Relaxed structures from a DFT study of a Ga vacancy near the interface of Si3N4 on the polar faces of Al0.25Ga0.75N

They can include metastable forms and reference structures, such as a clean host or a free molecule. Learned potentials proposed many of the starting structures, and made any amorphous part.

A periodic cell (Al20Ga54H21N146Si50, charge +3), relaxed in r2SCAN:
291
Lattice="11.4786 0 0 -0.4415 11.4701 0 -0.3003 -0.2072 23.7841" pbc="T T T"
H 7.264 10.314 0.026
N 10.195 1.195 0.48
N 0.038 6.622 0.55
N 9.175 4.396 0.685
N 6.993 1.97 0.808
N 3.834 2.709 0.835
N 0.75 3.511 0.841
N 6.092 5.019 0.771
N 2.127 8.89 0.826
N 10.557 9.669 0.831
N 4.306 11.077 0.777
N 8.306 7.361 0.942
N 5.245 8.035 0.909
N 1.634 0.412 0.955
N 3.103 5.79 0.966
N 7.465 10.415 1.012
Ga 8.749 2.481 1.23
Al 0.398 1.669 1.348
Ga 1.796 7.041 1.343
Ga 10.143 7.844 1.324
Al 9.244 10.965 1.299
Ga 6.531 0.267 1.422
Ga 3.362 0.888 1.421
Ga 5.684 3.18 1.385
Ga 2.575 4.078 1.447
Ga 10.951 4.855 1.385
Ga 7.833 5.552 1.433
Al 4.769 6.26 1.437
Al 0.842 10.179 1.391
Ga 6.981 8.63 1.533
Ga 3.901 9.326 1.475
N 9.222 10.922 3.238
N 0.343 1.73 3.279
N 8.793 2.486 3.269
N 10.962 4.815 3.313
N 10.1 7.824 3.335
N 0.86 10.06 3.313
N 6.528 0.184 3.386
N 3.491 0.937 3.377
N 5.657 3.3 3.356
N 2.57 4.032 3.404
N 7.823 5.518 3.374
N 4.828 6.313 3.369
N 1.741 7.096 3.363
N 3.893 9.307 3.408
N 6.943 8.603 3.462
Ga 1.687 0.431 3.899
Ga 6.993 1.996 3.913
Ga 9.2 4.252 3.935
Al 3.047 5.804 3.889
Ga -0.003 6.563 3.922
Ga 8.296 7.312 3.92
Ga 10.557 9.665 3.885
Ga 10.093 1.214 3.956
Ga 3.899 2.73 3.973
Ga 0.807 3.484 3.952
Al 6.076 5.03 3.954
Al 5.199 8.064 3.993
Al 2.139 8.843 3.976
Ga 7.458 10.426 3.967
Ga 4.336 11.127 4.021
N 6.099 5.016 5.85
N 2.995 5.815 5.835
N 1.685 0.438 5.872
N 6.985 1.937 5.902
N 3.887 2.727 5.927
N 0.768 3.508 5.923
N 9.249 4.259 5.907
N 8.317 7.326 5.935
N 5.18 8.108 5.884
N 2.166 8.823 5.873
N 10.549 9.624 5.899
N 10.089 1.157 5.952
N -0.022 6.517 5.952
N 7.436 10.436 5.957
N 4.361 11.111 5.984
Ga 10.12 7.827 6.136
Al 6.531 0.201 6.512
Ga 0.388 1.696 6.55
Ga 8.753 2.451 6.511
Ga 5.657 3.227 6.511
Ga 2.565 4.024 6.499
Al 10.975 4.749 6.495
Ga 7.86 5.496 6.453
Ga 4.768 6.293 6.481
Al 1.748 7.086 6.453
Ga 6.944 8.636 6.46
Al 3.878 9.354 6.509
Ga 3.434 0.942 6.556
Ga 0.866 10.127 6.593
Ga 9.229 10.839 6.584
N 6.505 0.217 8.427
N 10.981 4.752 8.406
N 7.813 5.497 8.405
N 1.768 7.091 8.358
N 6.891 8.627 8.42
N 3.916 9.316 8.407
N 3.4 1.01 8.534
N 0.399 1.662 8.542
N 8.757 2.455 8.469
N 5.621 3.256 8.482
N 2.599 3.995 8.48
N 4.839 6.291 8.459
N 0.928 10.194 8.469
N 9.218 10.794 8.682
Ga 9.192 4.27 9.036
Al 6.07 4.976 9.047
Al 5.15 8.074 9.008
Al 1.69 0.376 9.144
Ga 6.962 1.988 9.1
Al 3.888 2.74 9.092
Ga 0.868 3.44 9.148
Ga 3.069 5.779 9.087
Ga 0.228 6.353 9.072
Ga 7.968 7.249 9.057
Ga 2.104 8.906 9.095
Ga 7.28 10.398 9.118
Ga 4.252 11.128 9.051
Ga 10.104 1.233 9.165
N 9.821 9.703 9.373
N 9.959 9.741 10.627
N 9.182 4.336 10.946
N 6.116 4.995 10.94
N -0.019 6.659 10.897
N 8.303 7.359 10.873
N 5.212 8.062 10.89
N 3.886 2.786 10.996
N 2.95 5.85 11.029
N 4.202 11.052 11.009
N 1.631 0.431 11.107
N 10.037 1.343 11.088
N 7.017 1.992 11.071
N 0.805 3.491 11.143
N 2.199 8.815 11.091
N 7.293 10.432 11.051
Ga 10.063 7.875 11.469
Ga 6.365 0.213 11.622
Al 8.747 2.626 11.601
Ga 10.95 4.849 11.555
Ga 7.833 5.6 11.614
Ga 4.773 6.263 11.573
Ga 6.945 8.606 11.573
Al 3.976 9.249 11.604
Ga 3.462 1.029 11.711
Al 0.324 1.707 11.705
Ga 5.648 3.235 11.659
Al 1.688 7.096 11.692
Ga 2.595 4.07 11.809
Ga 8.915 11.17 11.76
Ga 1.371 10.249 12.035
H 3.556 1.107 13.279
H 0.217 1.494 13.269
N 8.931 2.998 13.392
N 10.801 5.258 13.445
N 10.016 7.911 13.367
N 6.985 8.31 13.43
N 6.064 0.067 13.45
N 8.11 5.834 13.49
N 5.031 6.119 13.453
N 1.404 7.199 13.537
N 4.088 8.698 13.549
N 5.574 3.16 13.738
N 2.958 4.31 13.659
N 9.008 0.021 13.775
H 6.55 3.413 13.942
H -0.005 4.601 13.896
N 1.663 9.867 13.874
Si 9.156 4.615 13.957
Si 8.423 7.49 13.98
H 4.291 9.631 13.952
Si -0.208 6.909 14.092
Si 5.511 7.624 14.058
Si 4.559 4.677 14.233
H 0.45 2.68 14.293
Si 2.435 8.334 14.349
H 9.322 10.996 14.313
Si 5.624 1.391 14.517
Si 6.945 11.217 14.496
Si 8.845 1.773 14.581
N 0.55 3.437 14.978
Si 2.176 3.928 15.129
N 7.282 1.416 15.161
Si 0.921 10.639 15.152
N 1.536 0.839 15.38
N 10.69 10.663 15.524
N 9.212 4.353 15.611
N 3.383 2.768 15.703
N 8.499 7.927 15.674
N 4.667 0.498 15.792
N 10.114 1.863 15.752
N -0.385 6.844 15.834
N 5.716 7.674 15.757
N 6.587 10.202 15.782
Si 10.631 3.486 16.031
N 4.713 4.867 15.952
N 2.834 8.052 16.013
Si -0.096 0.826 16.145
Si 3.03 1.213 16.16
H 9.051 5.13 16.242
N 1.953 5.29 16.235
Si 7.057 8.622 16.297
Si 9.811 7.622 16.748
Si 4.399 7.942 16.767
N 1.297 10.029 16.76
Si 5.276 10.886 16.802
Si 4.545 3.377 16.857
H 6.457 2.125 16.963
Si 0.501 5.787 16.996
Si 3.438 5.422 17.064
Si -0.36 10.216 17.162
N 4.255 9.59 17.387
N 11.087 4.24 17.463
Si 2.523 9.178 17.477
N 5.703 2.4 17.596
H 6.815 6.058 17.684
N 2.59 1.382 17.795
N 10.3 8.939 17.797
N -0.142 0.335 17.856
N 9.4 6.454 17.92
N 6.858 0.142 18.036
N 4.064 6.722 17.96
N 7.099 8.787 18.004
N 3.484 4.03 18.055
H 2.049 0.638 18.209
N 0.607 6.778 18.427
H 8.727 2.166 18.568
Si 7.932 6.006 18.642
Si 7.381 10.381 18.744
Si 2.672 2.756 18.806
Si 10.071 3.905 18.911
Si 5.916 1.295 19.025
N 9.659 2.226 18.97
N 8.364 4.445 19.194
Si 10.569 6.532 19.216
N 2.116 8.861 19.197
Si 10.366 0.702 19.28
N 8.986 10.69 19.362
Si 10.112 9.312 19.508
Si 6.509 8.138 19.574
Si 4.28 6.291 19.689
N 4.984 -0.054 19.812
N 1.299 3.042 19.832
Si 1.606 7.281 19.797
N 10.939 5.002 19.929
N 3.824 2.314 19.976
N 5.428 4.916 20.026
N 2.565 5.874 20.128
N 7.503 6.872 20.096
N 4.901 7.938 20.127
N 6.412 2.491 20.24
N 9.898 7.782 20.168
N 6.649 9.764 20.176
Si 7.116 4.064 20.294
N 2.147 0.331 20.362
Si 1.722 10.076 20.444
Si 1.131 4.669 20.475
N -0.023 9.899 20.457
Si 4.903 3.381 20.619
Si 3.779 0.752 20.651
Si 4.787 9.743 20.663
Si 1.131 1.605 20.911
N 10.992 0.945 20.997
H -0.382 10.713 20.973
Si 8.695 7.38 21.325
N 0.703 7.378 21.419
H 0.162 8.243 21.379
N 3.142 9.884 21.535
Si 7.266 10.098 21.777
N 8.37 0.287 22.013
N 7.35 4.334 22.038
N 0.776 4.835 22.191
N 9.547 6.035 22.223
N 8.209 8.748 22.191
H 7.56 0.841 22.317
N 4.077 0.949 22.332
N 4.509 3.656 22.274
N 5.537 10.152 22.268
Si 9.808 1.26 22.363
N 1.67 2.299 22.401
N 10.109 3.039 22.382
H 5.471 6.154 22.41
Si -0.166 6.245 22.494
Si 8.959 4.407 22.686
Si 5.766 4.758 22.794
Si 4.054 10.833 22.806
Si 3.425 2.417 22.895
Si 0.372 3.351 22.895
H 1.903 8.666 23.587
H 10.191 9.429 23.589
H 7.955 7.315 23.712
H 4.982 7.887 23.671

A periodic cell (Al20Ga54H21N146Si50, net moment 1 μB), relaxed in r2SCAN:
291
Lattice="11.4786 0 0 -0.4415 11.4701 0 -0.3003 -0.2072 23.7841" pbc="T T T"
H 7.375 10.271 0.035
N 10.203 1.178 0.489
N 0.043 6.615 0.541
N 9.175 4.388 0.684
N 7.003 1.952 0.796
N 3.838 2.696 0.835
N 0.755 3.504 0.841
N 6.097 5.004 0.773
N 2.131 8.88 0.849
N 10.571 9.66 0.838
N 4.313 11.063 0.774
N 3.109 5.785 0.942
N 8.312 7.351 0.934
N 5.261 8.025 0.92
N 1.641 0.393 0.961
N 7.495 10.398 1.029
Ga 8.755 2.468 1.258
Ga 10.149 7.838 1.348
Ga 6.553 0.244 1.431
Ga 3.368 0.873 1.441
Al 0.409 1.658 1.365
Ga 5.697 3.161 1.401
Ga 10.955 4.852 1.403
Ga 1.797 7.027 1.374
Al 0.843 10.164 1.438
Al 9.273 10.944 1.357
Ga 2.586 4.078 1.459
Ga 7.842 5.549 1.456
Al 4.771 6.25 1.452
Ga 3.912 9.312 1.494
Ga 7.001 8.612 1.569
N 0.356 1.72 3.284
N 8.809 2.462 3.275
N 10.97 4.81 3.314
N 10.114 7.807 3.306
N 0.858 10.04 3.348
N 9.257 10.887 3.281
N 6.553 0.163 3.388
N 3.505 0.922 3.384
N 5.675 3.285 3.358
N 2.584 4.025 3.403
N 7.837 5.51 3.378
N 4.835 6.3 3.372
N 1.741 7.08 3.368
N 3.912 9.292 3.417
N 6.969 8.586 3.479
Ga 1.695 0.414 3.93
Ga 7.008 1.976 3.942
Al 3.049 5.799 3.922
Ga 10.114 1.186 3.992
Ga 3.912 2.721 3.99
Ga 0.814 3.482 3.967
Ga 9.212 4.241 3.956
Al 6.094 5.022 3.973
Ga -0.027 6.573 3.997
Ga 8.354 7.305 3.994
Al 5.228 8.05 4.018
Al 2.151 8.824 4
Ga 10.564 9.586 4.007
Ga 7.488 10.404 4.016
Ga 4.358 11.112 4.042
N 3.008 5.809 5.845
N 1.703 0.428 5.882
N 7 1.918 5.914
N 3.905 2.719 5.929
N 0.786 3.495 5.92
N 9.261 4.235 5.906
N 6.107 5.003 5.855
N -0.017 6.494 5.94
N 8.347 7.303 5.928
N 5.211 8.098 5.895
N 2.194 8.806 5.882
N 10.114 1.129 5.971
N 10.558 9.526 5.991
N 7.478 10.422 5.991
N 4.39 11.098 5.992
Al 6.567 0.176 6.55
Ga 8.777 2.433 6.533
Ga 5.676 3.222 6.537
Ga 2.579 4.019 6.518
Al 10.993 4.742 6.516
Ga 7.874 5.497 6.487
Ga 4.78 6.289 6.511
Al 1.73 7.067 6.473
Ga 6.992 8.601 6.505
Al 3.906 9.333 6.531
Ga 3.457 0.931 6.572
Ga 0.409 1.692 6.577
Ga 0.874 10.104 6.613
Ga 10.115 7.739 6.692
Ga 9.29 10.8 6.668
N 10.989 4.751 8.409
N 7.826 5.508 8.419
N 1.691 7.09 8.361
N 7.001 8.589 8.45
N 3.977 9.296 8.414
N 6.553 0.192 8.451
N 3.458 1.03 8.53
N 0.434 1.695 8.547
N 8.776 2.436 8.476
N 5.648 3.271 8.495
N 2.617 4.004 8.479
N 4.823 6.295 8.47
N 1.043 10.242 8.466
N 9.307 10.801 8.801
Ga -0.122 6.627 8.915
Ga 8.41 7.324 8.93
Ga 9.2 4.272 9.012
Al 6.105 5.02 9.046
Al 5.248 8.06 9.019
Al 1.739 0.428 9.144
Ga 6.982 1.978 9.105
Al 3.91 2.764 9.102
Ga 0.855 3.512 9.132
Ga 2.998 5.818 9.073
Ga 2.136 8.874 9.07
Ga 7.39 10.371 9.138
Ga 4.29 11.116 9.053
Ga 10.143 1.23 9.184
N 10.046 9.752 9.519
N 8.34 7.396 10.847
N 9.176 4.338 10.935
N 6.115 5.016 10.94
N -0.068 6.709 10.855
N 5.199 8.086 10.904
N 3.888 2.79 11.005
N 2.939 5.864 11.022
N 10.298 9.864 10.959
N 4.217 11.061 11.004
N 1.663 0.496 11.09
N 10.047 1.359 11.107
N 7.018 1.994 11.077
N 0.801 3.534 11.133
N 2.16 8.822 11.056
N 7.343 10.436 11.076
Ga 10.944 4.917 11.48
Ga 7.852 5.649 11.547
Ga 4.761 6.281 11.545
Ga 10.062 7.963 11.508
Ga 6.966 8.599 11.532
Ga 6.396 0.192 11.6
Al 8.755 2.627 11.588
Ga 5.653 3.251 11.634
Al 1.634 7.1 11.623
Al 3.913 9.272 11.581
Ga 3.456 0.999 11.711
Al 0.338 1.749 11.675
Ga 2.587 4.086 11.779
Ga 0.981 10.173 11.786
Ga 9.001 11.13 11.781
H 3.7 1.157 13.291
H 0.247 1.551 13.251
N 6.056 0.045 13.433
N 8.906 2.992 13.39
N 10.776 5.256 13.412
N 4.993 6.131 13.444
N 9.987 7.902 13.42
N 6.962 8.311 13.42
N 8.079 5.829 13.462
N 1.373 7.18 13.502
N 4.041 8.717 13.532
N 5.556 3.17 13.727
N 2.939 4.302 13.651
N 8.987 0.04 13.802
H -0.024 4.598 13.831
N 1.538 9.859 13.779
H 6.529 3.415 13.944
Si 9.135 4.616 13.916
H 4.246 9.654 13.921
Si 8.391 7.474 13.967
Si 5.475 7.643 14.023
Si -0.234 6.897 14.071
Si 4.539 4.682 14.208
H 0.42 2.691 14.266
Si 2.363 8.369 14.281
H 9.292 11.013 14.346
Si 5.568 1.378 14.455
Si 6.922 11.224 14.488
Si 8.805 1.77 14.571
N 0.528 3.43 14.976
Si 2.153 3.923 15.107
Si 0.867 10.631 15.084
N 7.23 1.421 15.151
N 1.5 0.831 15.37
N 10.641 10.677 15.517
N 9.194 4.372 15.583
N 3.347 2.758 15.701
N 5.676 7.68 15.735
N 8.459 7.901 15.68
N 4.631 0.486 15.774
N 10.073 1.872 15.761
N -0.403 6.832 15.832
N 6.566 10.202 15.779
N 4.691 4.855 15.94
Si 10.6 3.494 16.005
N 2.789 8.069 15.974
Si -0.126 0.836 16.128
Si 2.997 1.198 16.141
H 9.041 5.159 16.199
N 1.933 5.279 16.232
Si 7.022 8.614 16.278
Si 9.788 7.614 16.729
Si 4.351 7.946 16.726
N 1.259 10.036 16.723
Si 4.519 3.363 16.834
Si 5.244 10.882 16.775
H 6.407 2.089 16.923
Si 3.422 5.411 17.046
Si 0.48 5.784 16.979
Si -0.388 10.221 17.136
Si 2.484 9.18 17.431
N 4.222 9.589 17.371
N 11.058 4.236 17.45
N 5.677 2.386 17.578
H 6.795 6.058 17.678
N 2.571 1.369 17.788
N 10.28 8.938 17.781
N -0.165 0.335 17.85
N 9.382 6.455 17.918
N 4.033 6.722 17.936
N 6.837 0.136 18.025
N 3.47 4.022 18.049
N 7.072 8.782 17.993
H 2.015 0.632 18.194
N 0.587 6.769 18.42
H 8.731 2.154 18.516
Si 7.915 6.004 18.632
Si 7.358 10.375 18.727
Si 2.655 2.747 18.793
Si 10.052 3.901 18.894
Si 5.9 1.292 19.005
N 9.636 2.222 18.977
N 8.344 4.442 19.182
Si 10.552 6.527 19.207
N 2.09 8.861 19.173
Si 10.349 0.698 19.274
N 8.964 10.686 19.355
Si 10.096 9.308 19.488
Si 6.491 8.135 19.56
Si 4.258 6.291 19.662
N 4.967 -0.052 19.803
N 1.28 3.035 19.822
Si 1.587 7.279 19.779
N 10.918 4.994 19.919
N 3.798 2.314 19.978
N 5.409 4.916 20.012
N 2.547 5.872 20.115
N 7.487 6.87 20.088
N 4.882 7.934 20.111
N 6.39 2.491 20.223
N 9.885 7.78 20.16
N 6.631 9.762 20.164
Si 7.101 4.059 20.287
N 2.131 0.326 20.359
N -0.04 9.896 20.443
Si 1.706 10.07 20.426
Si 1.109 4.662 20.465
Si 3.764 0.749 20.648
Si 4.884 3.382 20.609
Si 4.77 9.743 20.649
Si 1.117 1.601 20.908
N 10.977 0.938 20.996
H -0.399 10.707 20.962
Si 8.683 7.376 21.318
N 0.69 7.37 21.407
H 0.146 8.233 21.37
N 3.127 9.879 21.52
Si 7.246 10.095 21.769
N 8.359 0.28 22.023
N 7.345 4.322 22.031
N 0.762 4.826 22.179
N 9.538 6.029 22.215
N 8.192 8.746 22.173
N 4.067 0.938 22.328
N 4.505 3.645 22.27
N 5.521 10.144 22.253
H 7.561 0.821 22.38
Si 9.803 1.247 22.382
N 1.665 2.293 22.395
N 10.106 3.028 22.386
H 5.47 6.134 22.407
Si -0.171 6.24 22.501
Si 8.953 4.398 22.692
Si 5.764 4.742 22.804
Si 4.044 10.822 22.808
Si 3.422 2.407 22.899
Si 0.369 3.344 22.901
H 1.896 8.663 23.611
H 10.216 9.44 23.598
H 7.952 7.298 23.707
H 5.005 7.878 23.683

A periodic cell (Al20Ga54H21N146Si50, charge +1), relaxed in r2SCAN:
291
Lattice="11.4786 0 0 -0.4415 11.4701 0 -0.3003 -0.2072 23.7841" pbc="T T T"
H 7.331 10.286 0.038
N 10.195 1.182 0.491
N 0.038 6.616 0.546
N 9.172 4.39 0.689
N 6.993 1.956 0.803
N 3.832 2.698 0.841
N 0.749 3.505 0.846
N 6.09 5.008 0.779
N 10.559 9.661 0.84
N 4.304 11.065 0.78
N 8.302 7.352 0.934
N 5.248 8.027 0.922
N 2.12 8.882 0.854
N 1.631 0.394 0.965
N 3.099 5.786 0.954
N 7.479 10.402 1.03
Ga 8.746 2.471 1.254
Ga 10.139 7.839 1.345
Ga 6.54 0.25 1.434
Ga 3.357 0.875 1.442
Al 0.4 1.66 1.366
Ga 5.688 3.166 1.402
Ga 10.949 4.853 1.406
Ga 1.787 7.029 1.379
Al 0.831 10.165 1.437
Al 9.258 10.946 1.35
Ga 2.577 4.077 1.463
Ga 7.834 5.551 1.456
Al 4.761 6.252 1.454
Ga 3.9 9.314 1.495
Ga 6.989 8.614 1.565
N 0.343 1.72 3.288
N 8.794 2.467 3.275
N 10.96 4.812 3.32
N 10.1 7.807 3.307
N 9.239 10.89 3.279
N 6.532 0.168 3.392
N 3.487 0.924 3.389
N 5.658 3.287 3.362
N 2.57 4.025 3.41
N 7.823 5.512 3.38
N 4.821 6.302 3.377
N 1.727 7.082 3.377
N 3.894 9.294 3.421
N 0.843 10.041 3.351
N 6.952 8.586 3.478
Ga 1.678 0.413 3.929
Ga 6.993 1.981 3.934
Al 3.035 5.8 3.92
Ga 10.098 1.191 3.982
Ga 3.896 2.721 3.991
Ga 0.8 3.482 3.967
Ga 9.2 4.244 3.951
Al 6.079 5.024 3.97
Ga -0.04 6.575 3.997
Ga 8.338 7.306 3.986
Al 5.21 8.051 4.015
Al 2.135 8.826 4.002
Ga 10.546 9.588 3.995
Ga 7.466 10.406 4.001
Ga 4.338 11.114 4.04
N 2.99 5.809 5.849
N 1.68 0.421 5.892
N 6.981 1.923 5.912
N 3.885 2.715 5.936
N 0.77 3.491 5.926
N 9.246 4.24 5.906
N 6.089 5.003 5.855
N -0.033 6.497 5.95
N 8.327 7.305 5.926
N 5.188 8.098 5.898
N 2.171 8.81 5.891
N 10.093 1.139 5.966
N 10.532 9.531 5.986
N 7.445 10.425 5.979
N 4.363 11.099 5.997
Al 6.538 0.184 6.532
Ga 8.755 2.441 6.519
Ga 5.656 3.223 6.529
Ga 2.561 4.019 6.515
Al 10.978 4.741 6.513
Ga 7.855 5.496 6.475
Ga 4.762 6.286 6.504
Al 1.717 7.069 6.476
Ga 6.972 8.602 6.489
Al 3.885 9.334 6.529
Ga 3.432 0.93 6.571
Ga 0.39 1.689 6.573
Ga 0.845 10.099 6.614
Ga 9.251 10.811 6.621
Ga 10.095 7.743 6.671
N 6.513 0.207 8.441
N 10.98 4.744 8.412
N 7.807 5.504 8.413
N 1.686 7.092 8.371
N 6.982 8.589 8.44
N 3.953 9.296 8.423
N 3.416 1.017 8.544
N 8.748 2.451 8.47
N 5.624 3.269 8.494
N 2.598 4 8.484
N 4.808 6.288 8.468
N 0.969 10.213 8.485
N 0.409 1.679 8.558
N 9.238 10.838 8.727
Ga -0.122 6.613 8.906
Ga 8.391 7.308 8.906
Ga 9.186 4.281 9.006
Al 6.089 5.015 9.041
Al 5.232 8.05 9.004
Ga 6.96 1.988 9.099
Al 3.89 2.76 9.094
Ga 0.843 3.503 9.134
Ga 2.99 5.812 9.075
Ga 2.115 8.877 9.078
Ga 7.306 10.375 9.115
Ga 4.26 11.117 9.052
Al 1.702 0.399 9.152
Ga 10.107 1.265 9.169
N 9.929 9.8 9.428
N 10.003 9.818 10.698
N 8.343 7.389 10.83
N 9.182 4.348 10.931
N 6.12 5.011 10.94
N -0.039 6.7 10.854
N 5.224 8.063 10.891
N 3.887 2.799 11.001
N 2.945 5.863 11.028
N 4.197 11.059 11.014
N 1.638 0.455 11.12
N 10.037 1.371 11.095
N 7.015 1.998 11.076
N 0.803 3.515 11.144
N 2.204 8.822 11.086
N 7.289 10.44 11.055
Ga 10.954 4.906 11.486
Ga 7.852 5.648 11.55
Ga 10.076 7.908 11.478
Ga 6.977 8.587 11.524
Ga 6.367 0.212 11.61
Al 8.747 2.648 11.587
Ga 5.655 3.256 11.639
Ga 4.769 6.269 11.552
Al 1.655 7.1 11.641
Al 3.981 9.246 11.58
Ga 3.469 1.042 11.711
Al 0.322 1.739 11.697
Ga 8.914 11.186 11.747
Ga 2.586 4.09 11.791
Ga 1.364 10.252 12.006
H 3.601 1.133 13.285
H 0.22 1.523 13.266
N 6.059 0.072 13.446
N 8.92 3.006 13.387
N 10.797 5.272 13.415
N 5.022 6.128 13.447
N 10.016 7.933 13.387
N 6.986 8.323 13.413
N 8.109 5.85 13.459
N 1.397 7.205 13.516
N 4.084 8.705 13.54
N 5.57 3.17 13.738
N 2.955 4.313 13.656
N 8.996 0.04 13.778
H -0.004 4.616 13.842
H 6.546 3.423 13.939
Si 9.155 4.631 13.921
H 4.287 9.641 13.933
N 1.654 9.875 13.864
Si 8.419 7.497 13.961
Si 5.512 7.635 14.033
Si -0.213 6.916 14.075
Si 4.555 4.686 14.221
H 0.44 2.694 14.273
Si 2.428 8.338 14.322
H 9.309 11.011 14.306
Si 5.611 1.4 14.496
Si 6.936 11.228 14.489
Si 8.831 1.782 14.569
N 0.545 3.441 14.972
Si 2.17 3.933 15.116
Si 0.912 10.641 15.14
N 7.268 1.426 15.16
N 1.527 0.841 15.382
N 10.68 10.672 15.523
N 9.212 4.374 15.583
N 3.37 2.772 15.705
N 5.709 7.681 15.742
N 8.489 7.925 15.67
N 4.658 0.503 15.789
N 10.1 1.874 15.75
N -0.387 6.846 15.829
N 6.584 10.21 15.78
N 4.705 4.869 15.949
Si 10.62 3.498 16.009
N 2.825 8.056 15.999
Si -0.107 0.835 16.137
Si 3.023 1.215 16.155
H 9.054 5.154 16.209
N 1.946 5.289 16.235
Si 7.049 8.625 16.285
Si 9.805 7.623 16.735
Si 4.391 7.945 16.748
Si 4.537 3.379 16.849
N 1.288 10.033 16.755
Si 5.267 10.89 16.79
H 6.439 2.117 16.95
Si 0.493 5.79 16.985
Si 3.433 5.423 17.057
Si -0.369 10.222 17.155
N 4.248 9.592 17.379
N 11.073 4.241 17.452
Si 2.515 9.175 17.462
N 5.695 2.402 17.591
H 6.81 6.061 17.677
N 2.586 1.381 17.794
N 10.294 8.942 17.79
N -0.152 0.34 17.854
N 9.395 6.459 17.916
N 6.85 0.145 18.033
N 4.058 6.726 17.952
N 7.091 8.79 17.997
N 3.48 4.031 18.054
H 2.042 0.639 18.206
N 0.6 6.777 18.424
H 8.727 2.163 18.551
Si 7.927 6.008 18.634
Si 7.372 10.382 18.738
Si 2.669 2.756 18.803
Si 10.063 3.906 18.899
Si 5.908 1.299 19.019
N 9.65 2.227 18.973
N 8.355 4.447 19.188
Si 10.564 6.532 19.211
N 2.11 8.86 19.189
Si 10.36 0.704 19.281
N 8.978 10.691 19.359
Si 10.105 9.312 19.5
Si 6.503 8.14 19.567
Si 4.274 6.292 19.68
N 4.977 -0.051 19.809
N 1.294 3.04 19.83
Si 1.599 7.28 19.793
N 10.932 4.999 19.92
N 3.819 2.314 19.976
N 5.42 4.917 20.022
N 2.559 5.874 20.123
N 7.498 6.873 20.089
N 4.896 7.938 20.121
N 6.406 2.494 20.235
N 9.893 7.782 20.164
N 6.642 9.767 20.171
Si 7.111 4.067 20.295
N 2.141 0.33 20.361
N -0.028 9.899 20.448
Si 1.718 10.074 20.438
Si 1.12 4.666 20.474
Si 4.897 3.383 20.621
Si 3.774 0.751 20.654
Si 4.78 9.745 20.66
Si 1.125 1.603 20.913
N 10.986 0.942 20.999
H -0.388 10.712 20.966
Si 8.692 7.377 21.323
N 0.697 7.372 21.414
H 0.154 8.235 21.377
N 3.136 9.883 21.529
Si 7.256 10.098 21.776
N 8.364 0.285 22.019
N 7.347 4.331 22.038
N 0.767 4.828 22.186
N 9.543 6.03 22.217
N 8.202 8.749 22.177
N 4.072 0.943 22.333
N 4.506 3.649 22.277
N 5.529 10.15 22.262
H 7.561 0.829 22.358
Si 9.805 1.252 22.384
N 1.668 2.295 22.401
N 10.107 3.031 22.388
H 5.468 6.141 22.413
Si -0.168 6.241 22.506
Si 8.955 4.401 22.697
Si 5.764 4.749 22.81
Si 4.049 10.827 22.814
Si 3.422 2.41 22.905
Si 0.369 3.346 22.905
H 1.885 8.662 23.615
H 10.203 9.439 23.6
H 7.943 7.299 23.707
H 4.988 7.879 23.685
